Task: estimate the r2SCAN+rVV10 result for C8H12O6P2 (P2_1/c, no. 14).
Answer: enthalpy of formation -0.74 eV per atom

Task: estimate the r2SCAN result for Pd3ZnO6 (Cmmm, no. 65).
Answer: energy separation between the two highest valence bands 0.95 eV

Q: What does r2SCAN give for CuNiLa3 (C2/m, no. 12)?
A: The zz component of the Ni electric-field-gradient tensor in its principal axis system is 6.59 ×10²¹ V/m², the η of the EFG at Ni is 0.21, the magnitude of e²qQ/h at the Ni site is 25.8 MHz, the Ni NQR frequency ν_NQR (highest line) is 13.0 MHz, the zz component of the Cu electric-field-gradient tensor in its principal axis system is 5.33 ×10²¹ V/m² and the η of the EFG at Cu is 0.00.

Q: What does r2SCAN give for Ir2RhMn (I-4m2, no. 119)?
A: The worst-axis ρ0λ is 22.0 ×10⁻¹⁶ Ω m².

Q: What does r2SCAN give for Au3AgLa4 (Pmm2, no. 25)?
A: The shear modulus μ is 13.9 GPa, the Young's modulus of elasticity is 38.9 GPa, the negative ratio of transverse to axial strain is 0.40, the density ρ is 9.31 g/cc, the bulk modulus (K) is 65.0 GPa and the A^U is 4.9.

Q: What does r2SCAN give for In4Pt3Sr2 (P-62m, no. 189)?
A: The K0 is 79 GPa.

Q: What does r2SCAN+rVV10 give for Ba3As2S8 (P2_1/c, no. 14)?
A: The enthalpy of formation is -1.33 eV per atom.

Q: What does r2SCAN give for Ca2Rb2CsF7 (I4/mmm, no. 139)?
A: The effective mass of electrons is 0.60 mₑ.

Task: estimate the r2SCAN result for Al3CuNi2Sc3 (P-62m, no. 189).
Answer: average Bader volume of Sc 11.0 Å^3, average Bader volume of Ni 22.4 Å^3, average Bader volume of Cu 24.6 Å^3 and average Bader volume of Al 13.7 Å^3

Task: estimate the r2SCAN result for CdMgP2O7 (C2, no. 5).
Answer: zz component of the Mg electric-field-gradient tensor in its principal axis system 0.44 ×10²¹ V/m², η of the EFG at Mg 0.45, magnitude of e²qQ/h at the Mg site 2.12 MHz, Mg NQR frequency ν_NQR (highest line) 0.613 MHz, zz component of the Cd electric-field-gradient tensor in its principal axis system 14.8 ×10²¹ V/m² and η of the EFG at Cd 0.23

Task: estimate the r2SCAN result for CuMg7 (P-6m2, no. 187).
Answer: calculated energy gap 0.00 eV

Q: What does r2SCAN+rVV10 give for SnSc6Te5 (C2/m, no. 12)?
A: The bare Drude plasma energy is 3.85 eV, the smallest eigenvalue of the unscreened plasma frequency tensor is 3.56 eV, the ħω of the lowest plasmon is 16.42 eV, the opaque-surface solar absorptance α_sol is 58 %, the visible transmittance T_vis at a film thickness of 10 nm is 44 % and the width of the energy range where the principal components of Re ε differ in sign is 0.00 eV.

Task: estimate the r2SCAN result for AgRbO (I4/mmm, no. 139).
Answer: shear modulus μ 11.6 GPa, Young's modulus of elasticity 30.8 GPa, negative ratio of transverse to axial strain 0.32, density ρ 4.76 g/cc, bulk modulus (K) 29.1 GPa and A^U 0.98

Q: What does r2SCAN give for Sr2RhH7 (C2/c)?
A: The avg. Bader charge (Sr) is 1.55 e, the avg. Bader charge (Rh) is 0.11 e and the avg. Bader charge (H) is -0.46 e.

Q: What does r2SCAN+rVV10 give for C6H4KNO3 (P2_1/c, no. 14)?
A: The effective mass of electrons is 13.00 mₑ.

Task: estimate the r2SCAN result for RbCsAt2O6 (Pm, no. 6).
Answer: V/N 18.6 Å^3/atom

Task: estimate the r2SCAN+rVV10 result for K3NaU2Se6 (C2/m).
Answer: magnetization 0.13 T and spin polarization ratio at the Fermi level 100 %

Task: estimate the r2SCAN+rVV10 result for NaAu2Sb2 (C2/m).
Answer: interband ε2 at 3 eV 16 and interband ε2 at 5 eV 5.7

Q: What does r2SCAN give for Fe3PtN (Pm-3m)?
A: The reflectivity (450 nm) is 51 %, the reflectivity (550 nm) is 48 %, the reflectivity (633 nm) is 50 % and the reflectivity (650 nm) is 51 %.

Task: estimate the r2SCAN result for PdRhYLa (F-43m, no. 216).
Answer: ε′(633 nm) -0.59 and imaginary part of the dielectric constant at a wavelength of 633 nm 17

Task: estimate the r2SCAN result for IrYLaO6 (P-31c, no. 163).
Answer: largest local spin moment inside an integration sphere 1.16 μB

Q: What does r2SCAN give for NiMnP (P-62m, no. 189)?
A: The Mn 3d partial density of states at the Fermi level per eV per Mn atom is 0.37, the Ni 3d partial density of states at the Fermi level per eV per Ni atom is 0.22 and the P 3p partial density of states at the Fermi level per eV per P atom is 0.13.

Task: estimate the r2SCAN result for NpCs2O4 (I4/mmm, no. 139).
Answer: enthalpy of formation -2.70 eV per atom
As measured, it has a formation enthalpy of -1788.1 kJ/mol (298.15 K).

Q: What does r2SCAN give for Pd3NiZrHf2As4 (Pm, no. 6)?
A: The avg. Bader charge (Hf) is 1.72 e, the avg. Bader charge (Zr) is 1.67 e, the avg. Bader charge (Ni) is -0.09 e, the avg. Bader charge (Pd) is -0.52 e and the avg. Bader charge (As) is -0.86 e.